First-principles data

compound; symmetry; theory; net magnetic moment μ [μB/atom]
radium copper oxide (RaCu₂O₂); I4₁/amd; r2SCAN; 0.00
LiGeTe₂; P1̄; r2SCAN; 0.00